DFT results

DFT-LDA gives a bilayer of α-In2Se3-type Ga2Te3 (fourfold side down) sliding from AbBcA BcCaB to AbBcA CaAbC stacking (sites lettered from the bottom, anions in capitals) (remark: not checked against measurements; rough, as the gap is nearly or fully closed; a layer's own planes slip at some shifts, so it may keep its form only by symmetry; the LDA lacks long-range dispersion) an interlayer binding energy (in AbBcA BcCaB stacking) of 15.09 meV/Å².
optB86b-vdW gives a bilayer of GaSe-type GaInS2 (S-In-Ga-S from the bottom) on GaSe sliding from AbbA BaaB to AbbA CbbC stacking (stacking sequence read from the bottom up, capital letters denote anions, lattice-matched by strain) (remark: not checked against measurements; sensitive to the choice of valence shells) an interlayer binding energy (in AbbA CbbC stacking) of 18.99 meV/Å², an E_b,slide out of AbbA CbbC stacking of 14.70 meV per unit cell, a sliding barrier per area (out of AbbA CbbC stacking) of 1.208 meV/Å², a sliding barrier out of AbbA BaaB stacking of 14.14 meV per unit cell and a peak interlayer shear stress (out of AbbA CbbC stacking) of 290 MPa.
rev-vdW-DF2 gives a bilayer of α-In2Se3-type In2S3 (fourfold side down) sliding from AbBcA BcCaB to AbBcA CaAbC stacking (registry given bottom first, anions in caps) (remark: not checked against measurements; rough, as the gap is nearly or fully closed; a layer's own planes slip at some shifts, so it may keep its form only by symmetry; this method probably binds layers somewhat too strongly) an interlayer binding energy (in AbBcA BcCaB stacking) of 16.59 meV/Å².
optB86b-vdW gives a bilayer of ZrSSe (S-Zr-Se from the bottom) on ZrSSe (Se-Zr-S from the bottom) sliding from AcB CbA to AcB AcB stacking (registry given bottom first, anions in caps) (remark: not checked against measurements; sensitive to the choice of valence shells) an interlayer binding energy (in AcB AcB stacking) of 21.78 meV/Å², a sliding barrier (out of AcB AcB stacking) of 29.60 meV per unit cell, a sliding barrier per area (out of AcB AcB stacking) of 2.486 meV/Å², a sliding barrier (out of AcB CbA stacking) of 2.68 meV per unit cell and a peak interlayer shear stress (out of AcB AcB stacking) of 445 MPa.
rev-vdW-DF2 gives a MoSe2/WSe2/WSe2 trilayer with AbA CaC AcA stacking (bottom to top) (stacking sequence read from the bottom up, capital letters denote anions, lattice-matched by strain) (remark: not checked against measurements; sensitive to the choice of valence shells) an interlayer binding energy per interface of 22.76 meV/Å^2.
r²SCAN+rVV10 predicts that a stack of 6 WS2 monolayers in AbA BcB AbA CaC AbA BcB order (registry given bottom first, anions in caps) (remark: not checked against measurements) has an interlayer binding energy per interface of 22.39 meV/Å^2.
rev-vdW-DF2 gives a bilayer of MoSiGeN4 (N-Si-N-Mo-N-Ge-N from the bottom) on MoSiGeN4 (N-Ge-N-Mo-N-Si-N from the bottom) sliding from AbBcBbA BaAcAaB to AbBcBbA CbBaBbC stacking (sites lettered from the bottom, anions in capitals) (remark: not checked against measurements; this method probably binds layers somewhat too strongly) an interlayer binding energy (in AbBcBbA BaAcAaB stacking) of 26.14 meV/Å², a sliding barrier (out of AbBcBbA BaAcAaB stacking) of 48.40 meV per unit cell, a sliding barrier per area (out of AbBcBbA BaAcAaB stacking) of 6.400 meV/Å² and a sliding barrier (out of AbBcBbA CbBaBbC stacking) of 0.44 meV per unit cell.
DFT-LDA predicts that a bilayer of boron phosphide on WSSe (Se-W-S from the bottom) sliding from AbA Bc to AbA Ca stacking (sites lettered from the bottom, anions in capitals, strained to a common lattice) (remark: not checked against measurements; the LDA lacks long-range dispersion) has an interlayer binding energy (in AbA Bc stacking) of 13.16 meV/Å².